Computed values

the coincidence interface of Rh(111) with Ta-terminated WC-type TaN(0001), matched at 16:13 surface cells, rotated by 13.9°, TaN strained by 1.5% and 1.5% by r²SCAN (remark: not checked against measurements; an idealized interface) → W_sep, cleavage plane in Rh behind its interfacial layer 3.48 J/m²
coincidence interface of Rh(111) with TiN(001), 16:11 surface unit cells, twist angle 4.3°, in-plane strain in TiN of 2.4% and -0.8% by r²SCAN (remark: not checked against measurements; an idealized interface) → W_sep, cleavage plane in Rh behind its interfacial layer 3.82 J/m²